{"compound": "Ni₃P₂", "space_group": "I4/mmm", "method": "r2SCAN", "cell volume per atom [A^3/atom]": 13.2}
{"compound": "Sr2Hf3Zn7", "space_group": "P-3m1", "method": "r2SCAN+rVV10, for its lowest face", "γs [J/m^2]": 0.41, "Φ [eV]": 2.97}
{"compound": "AuScO₂", "space_group": "R3̄m", "method": "G0W0 with spin-orbit coupling", "calculated band gap [eV]": 3.19}
{"compound": "Al23SnB8N32", "space_group": "P1", "method": "HSE06", "calculated band gap [eV]": 1.96}
{"compound": "Ag₅Nb₈O₂₄", "space_group": "P222", "system": "neutral V_O center", "method": "r2SCAN", "M_tot(with vacancy) − M_tot(pristine) [μB]": -2.02}
{"compound": "SrCu₂GeSe₄", "space_group": "Ama2", "method": "r2SCAN", "compression modulus [GPa]": 47}
{"compound": "MgCdPN₃", "space_group": "Pna2₁", "system": "(1 1 0)-oriented surface", "method": "r2SCAN", "surface energy per unit area [J/m^2]": 1.65}
{"compound": "GaRh₁₂Sb₁₁Se₁₂", "space_group": "P3", "method": "r2SCAN+rVV10", "net spin moment [μB per atom]": 0.00}
{"compound": "K₃Ca₁₂Bi₄Se₃I₃Br₆", "space_group": "Pm3̄n", "method": "r2SCAN", "shear modulus G [GPa]": 19, "Young modulus [GPa]": 46}
{"compound": "CsZr₆C₄Bi₃", "space_group": "R3̄m", "method": "r2SCAN", "cell volume per atom [A^3/atom]": 22.3}
{"compound": "ZnIn₁₆Al₁₄SiP₃₂", "space_group": "P1", "method": "r2SCAN+rVV10", "mass density [g/cc]": 3.79, "ΔE vs. competing phases [meV/atom]": 7, "E_coh [eV/atom]": 3.88}
{"compound": "Ti₅O", "space_group": "C2/c", "system": "(3 1 0)-oriented surface", "method": "r2SCAN", "surface energy per unit area [J/m^2]": 2.27}